First-principles data

| Crystal | Symmetry | Theory | Remark | Energy of mixing from La4PtSeS2 and La4PtSeTe2 in the Imma structure [meV/atom] |
|---|---|---|---|---|
| La4PtSeTeS | Imma | r2SCAN+SOC | doubtful: it includes the strain energy of another functional's geometry | 73.30 |